Computed values

[r2SCAN meta-GGA] amorphous InGaZnO₄ with a low mass density of 5.53 g cm⁻³, Zn atom (bonded to 4 O; 2.41 Å from the defect) at interstitial H (charge -1; as H on metal; nearest metals In at 2.0 Å, In at 2.0 Å, Zn at 2.4 Å, Zn at 2.9 Å and In at 3.1 Å) (remark: not checked against measurements; a learned potential made the glass; usually not the lowest form at this charge; without the cell's charged background, about 0.2 eV higher per unit of positive charge; with the core hole its sign may differ): initial-state Zn 1s core-level shift (CLS) from the mean Zn binding energy in the defect-free film = 0.07 eV, defect-induced initial-state shift in the Zn 1s binding energy of the same atom = -0.11 eV